Calculated properties

Al(N(CH3)2)Cl2 adsorbed on Al/Sc-terminated Al3Sc(111) was studied in rev-vdW-DF2, where its minimum Al(ads)-Al(surf) bond distance equals 2.65 Å, its smallest bond length between Al of the adsorbate and Sc of the surface equals 3.07 Å, its smallest bond length between N of the adsorbate and Al of the surface equals 2.08 Å, its smallest bond length between Cl of the adsorbate and Sc of the surface equals 2.65 Å, its d(Al–N) in the adsorbate equals 1.94 Å and its d(C–N) in the adsorbate equals 1.48 Å.
Within rev-vdW-DF2, Al(N(CH3)2)Cl2 adsorbed on Al-terminated θ-CuAl2(001) is found to have a minimum Al(ads)-Al(surf) bond distance of 2.59 Å, a smallest bond length between N of the adsorbate and Al of the surface of 2.01 Å, a smallest bond length between Cl of the adsorbate and Al of the surface of 2.48 Å, a d(Al–N) in the adsorbate of 1.96 Å, a d(C–N) in the adsorbate of 1.49 Å and a longest intra-adsorbate Al-Cl bond length of 2.26 Å.
Within rev-vdW-DF2, AlH(CH₃)₂Br on the γ-TiAl(110) surface terminated by Al (remark: a bond is so stretched that an adsorbate may be little more than its pieces; some starts fell apart, so it may be short-lived) is found to have a minimum Al(ads)-Al(surf) bond distance of 2.75 Å, a smallest bond length between Al of the adsorbate and Ti of the surface of 2.78 Å, a smallest bond length between C of the adsorbate and Al of the surface of 2.21 Å, a smallest bond length between H of the adsorbate and Ti of the surface of 1.86 Å, a d(Al–Br) in the adsorbate of 2.38 Å and a longest intra-adsorbate Al-C bond length of 2.18 Å.
Within rev-vdW-DF2, Al(CH3CH(CH2)CH3)2(CH3CH(CH3)O) adsorbed on Al-terminated Al3Ti(110) (remark: some starts fell apart, so it may be short-lived) is found to have a minimum Al(ads)-Al(surf) bond distance of 2.99 Å, a smallest bond length between Al of the adsorbate and Ti of the surface of 3.19 Å, a smallest bond length between O of the adsorbate and Al of the surface of 1.86 Å, a d(Al–C) in the adsorbate of 2.02 Å, a d_max(C-C) within the adsorbate of 1.54 Å and a d(Al–O) in the adsorbate of 1.90 Å.